| formula | case | method | remark | result |
|---|---|---|---|---|
| BH3 adsorbate on NH2/NH-terminated β-Si3N4(0001) (6.0 NH2 nm⁻², 6.0 NH nm⁻²) | molecularly adsorbed at 0.67 per nm² | HSE06-D3//r2SCAN+rVV10 | not checked against measurements | E_ads (vs. ½ B2H6) -0.74 eV |
| gaseous NiCl(NH2) | name: amidochloronickel | ωB97M-V//ωB97X-D3(BJ) | not checked against measurements; spin-contaminated | first vertical ionization energy 9.74 eV |